Simulation summary

compound, system, functional, remark, result
pristine monoclinic HfO2(-111), "C atom (in C12H10Co2O6; bonded to O and Co; one of 4 alike) of reacted dicobalt hexacarbonyl tert-butylacetylene (rearranged), areal coverage of 0.76 per square nanometer", r2SCAN+rVV10, other products may be lower, r(C-O) 1.14 angstrom; r(C-Co) 1.81 angstrom; height above the topmost non-hydrogen atom of the adsorbate-free surface 2.3 angstrom
clean silicon (111) surface with its 2×2 adatom–rest-atom reconstruction, "C atom (in CO; bonded to O, and to 2 Si of the surface) of reacted CO (inserted into a surface Si-Si bond), areal coverage of 0.65 per square nanometer", r2SCAN+rVV10, the real surface's full reconstruction is left out; other products may be lower, r(C-O) 1.19 angstrom; shortest C–Si bond length to the surface 1.97 angstrom; longest C–Si bond length to the surface 2.05 angstrom; height above the topmost non-hydrogen atom of the adsorbate-free surface 0.5 angstrom
bare MgO (100) substrate, "C atom (bonded to O and Mo, and to O of the surface) of intact adsorbed Mo(CO)6, areal coverage of 0.71 per square nanometer", r2SCAN+rVV10, a bond of the surface opens, r(C-O) 1.41 angstrom; r(C-Mo) 2.29 angstrom; C–O bond length to the surface 1.24 angstrom; height above the topmost non-hydrogen atom of the adsorbate-free surface 1.7 angstrom